First-principles data

When Ni4GeSi3 in Pm is calculated with r²SCAN, the electrons per atom (filled shells, Ni 3d) is 8.9, the band centre from the Fermi level (filled shells, Ni 3d) is -2.95 eV, the electrons per atom (filled shells, Ge 4s) is 1.5, the band centre from the Fermi level (filled shells, Ge 4s) is -9.44 eV, the electrons per atom (filled shells, Ge 4p) is 2.9 and the band centre from the Fermi level (filled shells, Ge 4p) is -4.58 eV.
We ran r2SCAN+rVV10 on C12H28Cd3N30O2 in C2, No. 5 and found that its electrons per atom (filled shells, Cd 4d) is 10, its band centre from the valence band top (filled shells, Cd 4d) is -7.34 eV, its electrons per atom (filled shells, C 2p) is 2.0, its band centre from the valence band top (filled shells, C 2p) is -6.51 eV, its electrons per atom (filled shells, O 2p) is 5.1 and its band centre from the valence band top (filled shells, O 2p) is -5.78 eV.
When tetragonal KHF2 is calculated with r²SCAN, the electrons per atom (filled shells, K 3p) is 6.0, the band centre from the valence band top (filled shells, K 3p) is -9.03 eV, the electrons per atom (filled shells, H 1s) is 0.3, the band centre from the valence band top (filled shells, H 1s) is -4.55 eV, the electrons per atom (filled shells, F 2p) is 5.7 and the band centre from the valence band top (filled shells, F 2p) is -0.83 eV.
When Li5SbS3I2 in Pnnm, No. 58 is calculated with r²SCAN, the electrons per atom (filled shells, Sb 5s) is 1.8, the band centre from the valence band top (filled shells, Sb 5s) is -7.97 eV, the electrons per atom (filled shells, Sb 5p) is 2.5, the electrons per atom (filled shells, S 3p) is 5.0, the band centre from the valence band top (filled shells, S 3p) is -1.83 eV and the electrons per atom (filled shells, I 5p) is 5.7.
When Eu2O2(CN2) in P-3m1, No. 164 is calculated with r²SCAN, the electrons per atom (filled shells, Eu 5d) is 1.2, the band centre from the Fermi level (filled shells, Eu 5d) is -3.25 eV, the electrons per atom (filled shells, Eu 4f) is 6.2, the band centre from the Fermi level (filled shells, Eu 4f) is -1.41 eV, the electrons per atom (filled shells, C 2p) is 1.9 and the band centre from the Fermi level (filled shells, C 2p) is -5.03 eV.
When Cs4V2Se7 in C2/m, No. 12 is calculated with r2SCAN+rVV10, the electrons per atom (filled shells, Cs 5p) is 6.0, the band centre from the valence band top (filled shells, Cs 5p) is -8.28 eV, the electrons per atom (filled shells, V 3d) is 3.8, the band centre from the valence band top (filled shells, V 3d) is -2.40 eV, the electrons per atom (filled shells, Se 4p) is 4.7 and the band centre from the valence band top (filled shells, Se 4p) is -1.94 eV.
When CaSnF6 in R-3, No. 148 is calculated with r²SCAN, the electrons per atom (filled shells, Sn 5s) is 0.5, the band centre from the valence band top (filled shells, Sn 5s) is -4.89 eV, the electrons per atom (filled shells, Sn 5p) is 0.6, the band centre from the valence band top (filled shells, Sn 5p) is -2.55 eV, the electrons per atom (filled shells, F 2p) is 5.7 and the band centre from the valence band top (filled shells, F 2p) is -0.96 eV.
We ran r2SCAN+rVV10 on CsK4Br5 in Immm, No. 71 and found that its electrons per atom (filled shells, Cs 5p) is 6.0, its band centre from the valence band top (filled shells, Cs 5p) is -6.14 eV, its electrons per atom (filled shells, K 3p) is 6.0, its band centre from the valence band top (filled shells, K 3p) is -11.55 eV, its electrons per atom (filled shells, Br 4p) is 5.8 and its band centre from the valence band top (filled shells, Br 4p) is -0.47 eV.